Crystal	Method	Remark	Result
AlAs(110)/Cu2S(101), fit 2	r²SCAN+rVV10	-	work of interfacial separation 1.13 J/m²; shortest nearest-neighbour distance across the interface 2.31 Å; potential step due to the interface dipole 0.256 eV
In(101) on MgO(110) (rock salt structure)	r²SCAN+rVV10	this method failed a lab check: a work of adhesion's change between two substrates	work of separation (WoS) 1.17 J/m²; work of adhesion (capped at twice the metal surface energy) 1.03 J/m²; contact angle (CA) 0 deg
CoGe(100)/BeSiN2(120)	r²SCAN+rVV10	this method failed a lab check: work of separation	work of interfacial separation 2.23 J/m²
P63/mmc Cd(0001) on Fm-3m TaN(100)	r²SCAN+rVV10	-	work of interfacial separation 1.20 J/m²; shortest nearest-neighbour distance across the interface 2.58 Å; work function difference (Cd minus TaN) 0.979 eV